Calculated properties

PET-OMat-S (machine-learned potential) run on Fe2Sb3 (R-3c) finished: elastic constant C44 = 84.60 GPa, Poisson's ratio (Hill average) = 0.340, longitudinal speed of sound in a polycrystal = 4.417 km/s, transverse speed of sound in a polycrystal = 2.173 km/s, elastic Debye temperature = 270.7 K
MACE-MPA-0 (machine-learned potential) run on BaCu2Si (P63/mmc) finished: elastic constant C44 = 12.19 GPa, Poisson's ratio (Hill average) = 0.275